cubic CuSe in F-43m was studied in PBE+D4, where its average DOS within approximately ±0.2 eV of the Fermi level equals 0.811 states/eV per atom, its average Fermi velocity equals 5.255 10⁵ m/s, its Voigt–Reuss–Hill shear modulus equals 9.33 GPa, its Young's modulus (Voigt–Reuss–Hill average) equals 26.93 GPa, its C11 equals 84.15 GPa and its C12 equals 75.15 GPa. hexagonal SnReS4 in P-6m2 was studied in LDA, where its average DOS within approximately ±0.2 eV of the Fermi level equals 0.380 states/eV per atom. Within PBEsol, NiAs-type BiNi in P63/mmc is found to have an average DOS within approximately ±0.2 eV of the Fermi level of 0.631 states/eV per atom. hexagonal HfNi2Sb in P63/mmc (+1.5% (11-20) biaxial strain) was studied in PBE, where its average DOS within approximately ±0.2 eV of the Fermi level equals 0.679 states/eV per atom, its energy difference ΔE with respect to the unstrained lattice equals 4.127 meV per atom and its mean biaxial stress (tension positive) equals 2.743 GPa. Within WC, CoAu2Cu in C2/m is found to have an average DOS within approximately ±0.2 eV of the Fermi level of 0.992 states/eV per atom, an average Fermi velocity of 2.672 10⁵ m/s, a spin polarization P close to the Fermi level of -71.60 % and a largest local spin magnetic moment μ_spin of 1.744 μ_B. Within WC, Cr2ZrCN2 in I4mm (-2.4% biaxial strain in the (001) plane) is found to have an average DOS within approximately ±0.2 eV of the Fermi level of 0.547 states/eV per atom, a spin polarization P close to the Fermi level of 46.84 % and a largest local spin magnetic moment μ_spin of 2.499 μ_B. Within PBEsol, trigonal TaNbCN in P3m1 is found to have an average DOS within approximately ±0.2 eV of the Fermi level of 0.406 states/eV per atom and an average Fermi velocity of 4.562 10⁵ m/s. Within PBEsol, HfTa3Si4 in Pmm2 is found to have an average DOS within approximately ±0.2 eV of the Fermi level of 0.420 states/eV per atom. Within r²SCAN, cubic RuBiO3 in Pm-3m is found to have an average DOS within approximately ±0.2 eV of the Fermi level of 0.578 states/eV per atom, a spin polarization P close to the Fermi level of -74.58 % and a largest local spin magnetic moment μ_spin of 0.674 μ_B. Within PW91, FeCo2 in P-3m1 is found to have an average DOS within approximately ±0.2 eV of the Fermi level of 1.063 states/eV per atom, an average Fermi velocity of 2.965 10⁵ m/s, a spin polarization P close to the Fermi level of -44.43 % and a largest local spin magnetic moment μ_spin of 2.295 μ_B. Within PBE, Nb in Im-3m is found to have an average DOS within approximately ±0.2 eV of the Fermi level of 1.538 states/eV per atom and an average Fermi velocity of 5.532 10⁵ m/s. Within SCAN, orthorhombic PtNiS2 in Pmmm (+3% (001) biaxial strain) (remark: doubtful) is found to have an average DOS within approximately ±0.2 eV of the Fermi level of 0.075 states/eV per atom.